Q: What does DFT (PBEsol) give for MgLa2GeO6 in R-3 (-3% biaxial strain in the (0001) plane) (remark: doubtful)?
A: The hole eff. mass (directional harmonic avg.) is 1.645 m_0.

Q: What does rVV10 give for C<sub>30</sub>H<sub>36</sub>Br<sub>2</sub>N<sub>2</sub>O<sub>4</sub> in P-1, no. 2 (at 1.5 GPa) (remark: doubtful: the cell isn't fully relaxed)?
A: The hole eff. mass (directional harmonic avg.) is 2.032 m_0.

Q: What does DFT (r2SCAN) give for Cu4HF3 in Pm-3m (remark: doubtful)?
A: The hole eff. mass (directional harmonic avg.) is 0.760 m_0.

Task: estimate the r²SCAN+SOC result for Zn<sub>3</sub>MgSe<sub>4</sub> in P-43m, no. 215 (keeping the MgZn<sub>3</sub>Po<sub>4</sub> lattice).
Answer: hole eff. mass (directional harmonic avg.) 0.228 m_0